Simulation summary

r²SCAN molecular dynamics run on fluorinated bixbyite In2O3(111), with 10.1 F per nm², recoil ejection of O from the surface, 1.78 nm² slab at 0 K, O launched at 8.522 eV along the outward normal from 2.36 Å below the top atom, 4 bonds to substrate In, single run finished: elevation of O relative to its starting height at an elapsed time of 66.39 fs = 3.57 Å, elevation of O relative to its starting height at an elapsed time of 84.39 fs = 4.01 Å